DFT results

Sn2Ca, slab model of the (10-10) surface, thickness ~12 Å, Ga replacing the outermost Sn atoms
functional: HSEsol
remark: doubtful: this k-mesh is coarse for a metal
electron work function: 4.0 eV

CdZnSnPbAs4 (I-4)
functional: HSE06 hybrid DFT
remark: doubtful: it includes the strain energy of another functional's geometry
ΔH_mix relative to CdZnSn2As4 (I-4) and CdZnPb2As4 (I-4): 2.929 meV per atom

yuanjiangite (SnAu)
functional: rMS-RPBEl
DOS near EF (about ±0.4 eV): 0.336 states/eV per atom

TiAl3-type InPd3
functional: MS0
remark: doubtful: the average over energy may be far from the value at the Fermi level itself, and can even change the other way
DOS near EF (about ±0.4 eV): 0.643 states/eV per atom

indium bismuthide (101) surface (No. 129), thickness t = 3.5 Å
functional: GGA-PBEsol
electron work function: 4.3 eV

SnSSe, 2D sheet
functional: GGA-PBEsol
electron affinity: 5.2 eV

Lu2TiO5 (Cmcm), (001) surface, 10.3 Å film
functional: HSE06 hybrid DFT
calculated band gap: 4.4 eV

antifluorite magnesium germanide, Cl_Ge center, 1/16 substitution
functional: r2SCAN meta-GGA
substitution energy: 0.8 eV